First-principles data

With r²SCAN ΔSCF on r²SCAN+rVV10 geometries, we obtain for an N atom (in C9H17N2Zr; bonded to 2 C and Zr; N-C 1.44 Å, N-Zr 2.08 Å) of the adsorbed product of the step O-H* + ZrCp(NMe2)3 → O-Zr(C5H5)(NMe2)2* + HNMe2 on HfO2(-111) (monoclinic, hydroxylated, 2.3 terminal OH + 2.3 bridging OH + 2.3 H2O per nm²) (adsorbate coverage of 0.76 per nm²) (remark: its lab check passed, but had no case like this; the product may have lower forms) a N 1s binding energy (referenced to the vacuum level of the adsorbate-free surface, calibrated to one measured line) of 402.29 eV.

Calculations on an N atom (bonded to 3 H, and to Al of the surface; donating 3 H bonds to F) of intact adsorbed NH3 on AlN(0001) with 3/4 ML of F (1 ML = one per top-layer Al atom) (adsorbate coverage of 1.00 per nm²) with r²SCAN ΔSCF on r²SCAN+rVV10 geometries (remark: its lab check passed, but had no case like this; the slab has an unscreened polarization field; the slab's own field lowers the top's lines by roughly 0.55 eV against the substrate's; a bond of the surface opens) yield a N 1s binding energy (referenced to the vacuum level of the adsorbate-free surface, calibrated to one measured line) of 406.46 eV, a N 1s relative binding energy (substrate line set to zero) of 3.13 eV and an initial-state part of BE(N 1s) − BE(substrate N 1s) of 1.37 eV.

Calculations on a surface N atom (bonded to 3 Si, and to Si of the adsorbate; level with the adsorbate-free surface's top heavy atom) beside intact adsorbed SiMe2(NMe2)2 on clean β-Si3N4(0001) slab (adsorbate coverage of 0.67 per nm²) with PBEsol ΔSCF on r²SCAN+rVV10 geometries (remark: its lab check passed, but had no case like this; the surface is metastable, as it has a lower form; at best metastable, as a reacted form is lower) yield a N 1s binding energy (referenced to the vacuum level of the adsorbate-free surface, calibrated to one measured line) of 403.65 eV and a N 1s relative binding energy (substrate line set to zero) of 0.84 eV.